* La-Zn-Ga compound LaZnGa4 in P6/mmm, no. 191: r2SCAN average QTAIM atomic volume of La 23.2 Å^3, average QTAIM atomic volume of Zn 15.8 Å^3, average QTAIM atomic volume of Ga 19.7 Å^3
* sodium zinc rhodium fluoride (Na2ZnRhF7) in Imma, no. 74: r2SCAN average QTAIM atomic volume of Na 8.9 Å^3, average QTAIM atomic volume of Zn 8.3 Å^3, average QTAIM atomic volume of Rh 12.4 Å^3, average QTAIM atomic volume of F 14.5 Å^3
* cesium silver cadmium chloride (CsAgCdCl4) in P2_1/m, no. 11: r²SCAN+rVV10 average QTAIM atomic volume of Cs 38.0 Å^3, average QTAIM atomic volume of Ag 20.8 Å^3, average QTAIM atomic volume of Cd 18.3 Å^3, average QTAIM atomic volume of Cl 31.7 Å^3
* HgGa2TeSe3 in P1: r²SCAN+rVV10 average QTAIM atomic volume of Hg 26.7 Å^3, average QTAIM atomic volume of Ga 15.5 Å^3, average QTAIM atomic volume of Te 37.0 Å^3, average QTAIM atomic volume of Se 31.7 Å^3
* C20H44N4NiO4P2S4 in P-1: r²SCAN+rVV10 average QTAIM atomic volume of N 13.4 Å^3, average QTAIM atomic volume of H 7.0 Å^3, average QTAIM atomic volume of Ni 13.8 Å^3, average QTAIM atomic volume of C 8.7 Å^3, average QTAIM atomic volume of P 4.6 Å^3, average QTAIM atomic volume of O 13.9 Å^3
* PrHoSe3 in Cmcm: r²SCAN+rVV10 average QTAIM atomic volume of Pr 20.5 Å^3, average QTAIM atomic volume of Ho 15.7 Å^3, average QTAIM atomic volume of Se 32.3 Å^3
* La-Pd-In compound LaPd3In2 in Pnma, no. 62: r2SCAN average QTAIM atomic volume of La 21.1 Å^3, average QTAIM atomic volume of Pd 20.6 Å^3, average QTAIM atomic volume of In 19.1 Å^3
* langbeinite K2Mg2(SO4)3: r2SCAN average QTAIM atomic volume of K 19.8 Å^3, average QTAIM atomic volume of Mg 4.6 Å^3, average QTAIM atomic volume of S 3.3 Å^3, average QTAIM atomic volume of O 15.5 Å^3
* IrB in P63/mmc: r2SCAN average QTAIM atomic volume of Ir 14.9 Å^3, average QTAIM atomic volume of B 6.0 Å^3
* cesium gadolinium manganese telluride (CsGdMnTe3) in Cmcm, no. 63: r²SCAN+rVV10 average QTAIM atomic volume of Cs 39.3 Å^3, average QTAIM atomic volume of Gd 18.7 Å^3, average QTAIM atomic volume of Mn 16.2 Å^3, average QTAIM atomic volume of Te 48.3 Å^3
* Sc-Zr-Ni-Cu compound ScZrNiCu in Amm2, no. 38: r2SCAN average QTAIM atomic volume of Sc 11.4 Å^3, average QTAIM atomic volume of Zr 15.8 Å^3, average QTAIM atomic volume of Ni 20.3 Å^3, average QTAIM atomic volume of Cu 20.2 Å^3
* CaBi2O3(TeO3) in R3, no. 146: r2SCAN average QTAIM atomic volume of Ca 12.4 Å^3, average QTAIM atomic volume of Bi 20.2 Å^3, average QTAIM atomic volume of Te 16.9 Å^3, average QTAIM atomic volume of O 14.8 Å^3
* cesium lanthanum promethium sulfide (Cs3LaPm2S6) in C2/m, no. 12: r²SCAN+rVV10 average QTAIM atomic volume of Cs 36.7 Å^3, average QTAIM atomic volume of La 21.4 Å^3, average QTAIM atomic volume of Pm 18.9 Å^3, average QTAIM atomic volume of S 33.8 Å^3
* nickel zinc silicide (NiZnSi) in P4/nmm, no. 129: r2SCAN average QTAIM atomic volume of Ni 11.7 Å^3, average QTAIM atomic volume of Zn 12.8 Å^3, average QTAIM atomic volume of Si 15.0 Å^3
* calcium iridium silicide (CaIr2Si) in I4_1/amd, no. 141: r2SCAN average QTAIM atomic volume of Ca 12.6 Å^3, average QTAIM atomic volume of Ir 24.8 Å^3, average QTAIM atomic volume of Si 10.0 Å^3
* Co-Zn compound Co4Zn9 in I-43m, no. 217: r2SCAN average QTAIM atomic volume of Co 11.6 Å^3, average QTAIM atomic volume of Zn 13.6 Å^3
* YbPd2SiP in I4mm: r2SCAN average QTAIM atomic volume of Yb 15.2 Å^3, average QTAIM atomic volume of Pd 17.8 Å^3, average QTAIM atomic volume of Si 12.6 Å^3, average QTAIM atomic volume of P 19.6 Å^3
* rubidium gadolinium silver sulfide (RbGd2AgS4) in Cmcm, no. 63: r²SCAN+rVV10 average QTAIM atomic volume of Rb 25.4 Å^3, average QTAIM atomic volume of Ag 19.2 Å^3, average QTAIM atomic volume of Gd 17.0 Å^3, average QTAIM atomic volume of S 29.8 Å^3
* lanthanum rhodium antimonide (LaRh3Sb) in Imma, no. 74: r2SCAN average QTAIM atomic volume of La 20.1 Å^3, average QTAIM atomic volume of Rh 18.7 Å^3, average QTAIM atomic volume of Sb 21.0 Å^3
* Cr-Fe compound CrFe5 in C2/m, no. 12: r2SCAN average QTAIM atomic volume of Cr 11.2 Å^3, average QTAIM atomic volume of Fe 12.0 Å^3
* calcium yttrium copper sulfide (CaYCuS3) in Pnma, no. 62: r2SCAN average QTAIM atomic volume of Ca 13.7 Å^3, average QTAIM atomic volume of Y 14.0 Å^3, average QTAIM atomic volume of Cu 13.1 Å^3, average QTAIM atomic volume of S 27.7 Å^3
* Hf-Cr-Pt compound Hf3CrPt12 in P4/mmm, no. 123: r2SCAN average QTAIM atomic volume of Hf 11.3 Å^3, average QTAIM atomic volume of Cr 10.0 Å^3, average QTAIM atomic volume of Pt 17.4 Å^3
* Mn3OF5 in Cmmm: r²SCAN+U average QTAIM atomic volume of Mn 9.4 Å^3, average QTAIM atomic volume of O 14.2 Å^3, average QTAIM atomic volume of F 13.8 Å^3
* Y-Mg-Pt-Al compound Y3Mg3Pt2Al in P-62m, no. 189: r2SCAN average QTAIM atomic volume of Y 16.9 Å^3, average QTAIM atomic volume of Mg 7.7 Å^3, average QTAIM atomic volume of Pt 39.8 Å^3, average QTAIM atomic volume of Al 44.4 Å^3
* Tl2Se2O5 in P1: r2SCAN average QTAIM atomic volume of Tl 32.8 Å^3, average QTAIM atomic volume of Se 17.4 Å^3, average QTAIM atomic volume of O 16.7 Å^3
* Y-Ni-Sn compound YNi3Sn2 in P-62m, no. 189: r2SCAN average QTAIM atomic volume of Y 15.8 Å^3, average QTAIM atomic volume of Ni 15.2 Å^3, average QTAIM atomic volume of Sn 21.1 Å^3
* Cs5Au2HCl in Cmcm, no. 63: r²SCAN+rVV10 average QTAIM atomic volume of Cs 39.4 Å^3, average QTAIM atomic volume of Au 48.6 Å^3, average QTAIM atomic volume of H 18.8 Å^3, average QTAIM atomic volume of Cl 36.5 Å^3
* Ti3CrNi12 in P4/mmm: r2SCAN average QTAIM atomic volume of Ti 8.8 Å^3, average QTAIM atomic volume of Cr 9.9 Å^3, average QTAIM atomic volume of Ni 12.1 Å^3
* GaGeCl in Cmcm, no. 63: r²SCAN+rVV10 average QTAIM atomic volume of Ga 17.4 Å^3, average QTAIM atomic volume of Ge 24.3 Å^3, average QTAIM atomic volume of Cl 30.6 Å^3
* KLiSeCl6 in P312, no. 149: r²SCAN+rVV10 average QTAIM atomic volume of K 21.7 Å^3, average QTAIM atomic volume of Li 3.5 Å^3, average QTAIM atomic volume of Se 13.5 Å^3, average QTAIM atomic volume of Cl 32.4 Å^3
* Fe2TiV3(PO4)6 in P1, no. 1: r²SCAN+U average QTAIM atomic volume of Fe 11.1 Å^3, average QTAIM atomic volume of Ti 6.8 Å^3, average QTAIM atomic volume of V 7.5 Å^3, average QTAIM atomic volume of P 2.8 Å^3, average QTAIM atomic volume of O 15.1 Å^3
* Ni-In compound Ni11In5 in P2/m, no. 10: r2SCAN average QTAIM atomic volume of Ni 12.5 Å^3, average QTAIM atomic volume of In 14.9 Å^3